1. NbSiO4 in Amm2: r²SCAN net magnetization 0.0 μB/atom
2. CoSn in P6/mmm: r²SCAN E$_{form}$ 0.1 eV atom⁻¹ [experiment: formation enthalpy = -7 kcal/mol (298 K)]
3. Sr$_3$WO$_6$ in P2$_1$/c, no. 14: DD-RSH-CAM with spin-orbit coupling theoretical band gap 5.9 eV
4. Pt$_3$Sb$_4$Te$_2$ in P31m, no. 157: r²SCAN+rVV10 calculated density 10.19 g/cm^3, energy relative to competing phases 116 meV atom⁻¹, cohesive energy 4.22 eV atom⁻¹, D(E$_F$) 0.38 per eV per atom
5. Ca$_2$BiCrO$_6$ in Cmc2$_1$, no. 36: r²SCAN+U shear modulus 33 GPa, E 86 GPa
6. Ho$_3$Cu$_3$Sb$_4$(111) surface in I$\bar{4}$3d, no. 220: r²SCAN (remark: may be polar) surface energy γ 1.2 J m⁻²
7. Ca$_4$S$_3$ in Pm$\bar{3}$m, no. 221: vdW-DF3-opt2 net magnetization 0.0 μB/atom
8. Ti$_3$TaN in Pm$\bar{3}$m, no. 221: r²SCAN average volume per atom 14 Å³/atom
9. Cu$_{12}$TaO$_4$(PO$_4$)$_3$ in P3m1, no. 156: r²SCANh theoretical band gap 1.1 eV
10. LiScO$_2$ in I4$_1$/amd, no. 141: r²SCAN shear modulus 87 GPa, E 214 GPa
11. Hf3Ir in I-42m, compare: mixture: RPBE GGA-RPBE atomic volume 20.81 Å³/atom, ΔE$_f$ (RPBE) -0.528 eV atom⁻¹, largest atomic magnetic moment calculated with the RPBE functional 0.00 μ_B
12. Al$_8$Ge in I4/mmm, no. 139: r²SCAN K$_0$ 88 GPa